Computed values

According to LC-ωPBE-D3(BJ)/SMD//B3LYP-D4 with no outer waters and a literature proton hydration energy, the aqueous equilibrium [Ni(C2H3N3)2(H2O)4]²⁺ ⇌ [Ni(C2H2N3)(C2H3N3)(H2O)4]⁺ + H⁺ (ligand, in any protonation state: 1,2,4-triazole) (remark: the same calculation in ωB97M-V/SMD missed its lab check; the method's mean absolute error on like measurements is 4.1 log units) has a −log K$_{a}$ at 25 °C of 8.3.
At the r²SCAN on HSE06 geometries level, Si on Zr's site next to Sr on Zr's site in monoclinic ZrO2 (P21/c) (charge -1, spin 1/2, about C1 symmetry, nucleus: O with 3 Zr at 2.03 to 2.14 Å, 2.68 Å from the atom with the most spin) (remark: this charge is never the stable one) shows a ¹⁷O quadrupole coupling constant of -0.41 MHz and a spin density integrated over the atom's Voronoi cell of 0.039 electrons.
According to LAK on r²SCAN geometries, an O atom (bonded to 2 Ga and 2 Zn; to 2 Ga and 1 Zn without the defect; 2.50 Å from the defect) at an O vacancy with one H 2.2 Å away (charge -1; as H on metal; the missing O was bonded to 1 Ga and 3 Zn; the metals nearest to the vacant site are Ga at 1.5 Å, Zn at 1.7 Å, Zn at 1.8 Å, Zn at 2.0 Å and Ga at 3.3 Å) in amorphous Ga-Zn mixed oxide with a molar Ga-to-Zn ratio of 1:1 (remark: such values missed their lab check; a learned potential made the glass; metals trap two of the electrons) has a C_Q (e²qQ/h) of ¹⁷O of 4.56 MHz.
According to optB88-vdW//rev-vdW-DF2, the reaction HfH(cyclo[CCHCHCHCH])Cp(NH)Cl* → HfH(cyclo[CCHCHCHCH])(NH)Cl* + (Cp)* on Hf/N-terminated HfN(100) (remark: this method puts whole depositions too far uphill) has a reaction energy relative to isolated adsorbed species, without coadsorbate interactions of -0.02 eV.
At the r²SCAN ΔSCF on r²SCAN+rVV10 geometries level, a Cl atom (bonded to 3 Cu of the surface; one of 2 alike) of the adsorbed product of the step WCl4* → WCl3* + Cl* (earlier: WCl5 dissociates at its bond to Cl) on adsorbate-free Cu(111) (coverage 1.14 per nm²) (remark: its lab check passed, but had no case like this; the product may have lower forms) shows a Cl 2p3/2 core-level binding energy relative to E$_{F}$ (calibrated against one experimental peak) of 198.26 eV.
At the HSE06 on r²SCAN geometries level, an O atom (bonded to 2 Ga and 1 Zn; 2.92 Å from the defect) at an O vacancy (charge 0; the missing O was bonded to 1 Ga and 3 Zn; nearest metals Zn at 1.5 Å, Ga at 2.2 Å, Zn at 2.4 Å, Zn at 2.6 Å and Ga at 3.1 Å) in amorphous 1:3:6 indium-gallium-zinc oxide (remark: such values missed their lab check; a learned potential made the glass; it may ionize in a larger cell) shows a C_Q (e²qQ/h) of ¹⁷O of 4.16 MHz.
According to r²SCAN molecular dynamics, one impact of a neutral 25 eV Ar atom on adsorbate-free buckled-dimer Ge(100)-p(2×2) surface (incident along the normal, aimed at a point 0.1 Å from the highest Ge atom, on a line that passes 0.10 Å from Ge at the top and 1.87 Å from Ge 1.6 Å below the top, slab at 0 K, depths below the host's highest atom, negative above it) (remark: one trajectory, not a mean) has a kinetic energy of the target slab 54.9 fs into the simulation of 20.91 eV, a kinetic energy of the target slab 74.8 fs into the simulation of 12.94 eV, a kinetic energy of the target slab 116.4 fs into the simulation of 12.90 eV and a kinetic energy of the target slab 494.4 fs into the simulation of 4.52 eV.
At the r²SCAN+rVV10 with HSE06 band edges + a hydrogenic model with r²SCAN's band mass level, bismuth substituting for sulfur in galena (lead sulfide) (in the growth that favours it most, with chemical potentials relative to the elements of 0 eV for Bi and -1.34 eV for S) (remark: not checked against measurements) shows a charge-state 0 formation energy (E$_{F}$ at the VB maximum) of 1.49 eV.
According to r²SCAN-D4/SMD//B3LYP-D4 with 12 explicit outer waters, the aqueous-phase deprotonation [CeCl2(H2O)6]²⁺ → [CeCl2(OH)(H2O)4]⁺ + H⁺ + H2O (remark: the same calculation in ωB97M-V/SMD missed its lab check; the method's mean absolute error on like measurements is 2.6 log units) has a −log K$_{a}$ at 25 °C of -1.2.
According to ωB97M-V/C-PCM//B3LYP-D4, attack by two HF(aq) on the SiN_x model cluster Si(NHSiH$_{3}$)$_{2}$(NH$_{2}$)-NH$_{2}$ with rupture of the Si–N bond (3 further explicit waters, etchant at 1 mol/L, its parts already together, associative path) (remark: this method missed its lab check) has a G(product complex) − G(separated reactants) at 25 °C of -96.8 kJ mol⁻¹.
According to r²SCAN+rVV10, the reaction O-H* + SiH3(NiPr2) → O-SiH3* + HNiPr2 (first ligand exchange) on Si0.5Ge0.5(100), with OH on each dimer's Si and H on its Ge, on alternate sides of the row (1.22 nm² cell) (remark: one random arrangement of the alloy) has a length of the newly formed Si-O bond in the product of 1.64 Å.
According to r²SCAN+rVV10, a surface O atom (bonded to H and Al, and to Ti of the adsorbate; donating an H bond to O; level with the adsorbate-free surface's top heavy atom; one of 2 alike) beside intact adsorbed TiCl4 on AlN(10-10) slab with each top Al terminated by a single OH and each top N by a single H (coverage 1.08 per nm²) (remark: the surface is metastable, as it has a lower form) has a bond length d(O-H) of 0.98 Å, a bond length d(O-Al) of 1.77 Å, a r(O_surf–Ti_ads) of 2.15 Å and a H···O hydrogen-bond length (as donor) of 2.01 Å.
At the PBE0-D3(BJ)//ωB97X-D3(BJ) level, the gas-phase dissociative electron attachment e⁻ + Sb(SiMe3)Cl2 → Sb(SiMe3)Cl + Cl⁻ (remark: not checked against measurements) shows a thermodynamic threshold (T = 0 K) of -0.16 eV.
According to r²SCAN+rVV10, an antiparallel bilayer of GaSe-type AlSe on ZrS2 with its upper layer shifted 5/12 of the cell's long diagonal from AbC CbbC stacking (sites lettered from the bottom, anions in capitals, strained to a common lattice, AbC AccA is at 1/3) (remark: not checked against measurements) has an energy relative to AbC AccA stacking of 8.54 meV per unit cell, an interlayer gap Δz between the interfacial atomic planes of 3.241 Å and an electrostatic potential difference (vacuum above minus vacuum below) of 84.4 mV.
According to r²SCAN on HSE06 geometries, the complex formed by a substitutional zinc atom and a cobalt interstitial in silicon (charge 0, spin 1/2, about Cs symmetry, nucleus: Si with 3 Si at 2.33 to 2.37 Å, 1 Zn at 2.44 Å and 1 Co at 2.64 Å, 2.64 Å from the atom with the most spin, mean of 2 alike) (remark: the ground state is unsure; may be spin-contaminated) has a spin density integrated over the atom's Voronoi cell of -0.006 electrons.
According to RPBE//rev-vdW-DF2, the reaction SiH2I2* → SiH2I* + I* on Si-terminated Mo3Si(110) precovered with 5.9 I per nm² (1.35 nm² cell) (remark: only an estimate, as no saddle converged) has an E$_{TS}$ − E(separately adsorbed products) of 0.29 eV.
At the r²SCAN on HSE06 geometries level, the complex formed by calcium substituting for gallium and phosphorus substituting for nitrogen in gallium nitride (charge 0, spin 1/2, about C3v symmetry, nucleus: Ga with 4 N at 1.91 to 2.01 Å, 5.11 Å from the atom with the most spin, mean of 3 alike) shows a C$_{Q}$(⁶⁹Ga) of 13.3 MHz and a spin density integrated over the atom's Voronoi cell of 0.001 electrons.
According to optB86b-vdW on r²SCAN geometries, nickel substituting for ruthenium in ruthenium monosilicide (#221) (rich limits set by the pure elements or spontaneous vacancies, ignoring other compounds) (remark: not checked against measurements) has a defect formation energy of dissolved Ni, Ru-rich chemical potentials, bulk Ni reference of 0.78 eV and a defect formation energy of dissolved Ni, Si-rich chemical potentials, bulk Ni reference of 0.18 eV.
According to r2SCAN meta-GGA, S trapped at a vacancy of Al in Ni2Al3 (P-3m1) (the lowest of the inequivalent Al sites, S next to 5 Ni and 6 Al) (remark: rough, from a coarse k-mesh) has a V$_{rel}$ of -1.3 Å3.
According to r²SCAN+rVV10, Ca-Nb co-doped h-BN-like GaN (25% Ca, 12.5% Nb of cation sites), constrained to be planar (stress-free, one quasi-random Ga30Ca12Nb6N48 cell) has a volume per cation of 25.06 Å3 and a lattice parameter ratio c/a of 1.303.
At the rev-vdW-DF2//r²SCAN+rVV10 level, the reaction O-H* + SiH(NMe2)3 → O-SiH(NMe2)2* + HNMe2 (first ligand exchange) on hydroxylated anatase TiO$_{2}$(001) with 4.7 terminal OH/nm² (1.28 nm² cell) (remark: not checked against measurements) shows a reaction energy with both reactants and products at infinite separation of -0.96 eV, a reaction energy from separated reactants to separated products, best site found of -1.06 eV, a reaction energy to the adsorbed product state, referenced to the separated reactants, before desorption of -1.03 eV and an energy needed to release the adsorbed product into the gas phase of 0.06 eV.
At the harmonic transition-state theory on RPBE//rev-vdW-DF2 level, the reaction Ir(C2H4)2(Cp)* → Ir(C2H4)(Cp)* + C2H4* on Ir(211) precovered with 4.4 CO per nm² (1.82 nm² cell) (remark: an adsorbate's ring lies on the surface, and has nearly left its metal; the barrier may be far too high, as the path may not begin at the reactant's lowest pose) shows a lg(k$_{fwd}$/s⁻¹) at 200 °C of -1.4, a lg(k$_{fwd}$/s⁻¹) at 300 °C of 0.9, a lg(k$_{fwd}$/s⁻¹) at 400 °C of 2.5 and a common logarithm of the rate constant of the back reaction in s⁻¹ per site, at 300 °C and unit coverages of -9.0.
According to PBEsol on rescaled r²SCAN geometries, cleavage through a sheet of interstitial H in the (0001) plane of silicon carbide (#186) (4H polytype, 6.1 H per nm² or 1 per 2 primitive cells of the plane, neutral cell, cut between atomic planes 1.89 Å apart, with Si outermost on one side and C on the other) (remark: not checked against measurements; may depend on the slab's thickness) has a change in the work of rigid separation from the pure host value, per hydrogen atom of -4.53 eV.
According to r²SCAN+rVV10, wurtzite AlN with Mg on 16.7% of the cation sites and Ti on 16.7% of the cation sites ((0001) film at +3% biaxial strain, one quasi-random Al32Mg8Ti8N48 cell, lowest unconstrained path found for polarization reversal in 48 formula units) (remark: not checked against measurements) has a ΔE$_{sw}$ (switching barrier) of 55.0 meV per formula unit.